AuPd<sub>2</sub>Zr (space group I4/mmm) | DFT-HSE06 (remark: without LO-TO splitting) | ω<sub>max</sub>(Γ) 176 cm⁻¹
In2Ga2PAs3 (space group P3m1), +3.6% uniaxial strain along [0001] | DFT-PBEsol (remark: without LO-TO splitting) | ω<sub>max</sub>(Γ) 304 cm⁻¹
S<sub>5</sub>TeZr<sub>3</sub> (space group P3m1), [11-20] axis strained uniaxially by +3% | rVV10 (remark: without LO-TO splitting) | ω<sub>max</sub>(Γ) 314 cm⁻¹
IGZO (space group R3m), +1.5% strain along [1-100], no Poisson relaxation | DFT-PBEsol (remark: without LO-TO splitting) | ω<sub>max</sub>(Γ) 615 cm⁻¹
CsO<sub>2</sub>Sb (space group C2/c) | DFT-r2SCAN (remark: without LO-TO splitting) | ω<sub>max</sub>(Γ) 632 cm⁻¹
In5AlN3P3 (space group P3m1), +5.4% shear strain between [0001] and [1-100] | PET-OMat-S (machine-learned potential) (remark: without LO-TO splitting) | ω<sub>max</sub>(Γ) 665 cm⁻¹
Sr2LuWO6 (space group C2/m), +6.75% shear strain between [100] and [010] | DFT-PBEsol (remark: without LO-TO splitting) | ω<sub>max</sub>(Γ) 797 cm⁻¹
Pb<sub>6</sub>SSe<sub>3</sub>Te<sub>2</sub> (space group C2/m) | DFT-PBEsol (remark: without LO-TO splitting) | ω<sub>max</sub>(Γ) 161 cm⁻¹
KLuO<sub>2</sub> (space group R-3m) | DFT-PBEsol (remark: without LO-TO splitting) | ω<sub>max</sub>(Γ) 521 cm⁻¹
CuCdAlS3 (space group Cm), +2% biaxial strain in the (001) plane | DFT-PBEsol (remark: without LO-TO splitting) | ω<sub>max</sub>(Γ) 456 cm⁻¹
CdMg<sub>2</sub>Pd<sub>9</sub> (space group P-3m1) | DFT-PBEsol (remark: without LO-TO splitting) | ω<sub>max</sub>(Γ) 264 cm⁻¹
SnTi<sub>3</sub> (space group Pm-3m) | DFT-r2SCAN (remark: without LO-TO splitting) | ω<sub>max</sub>(Γ) 249 cm⁻¹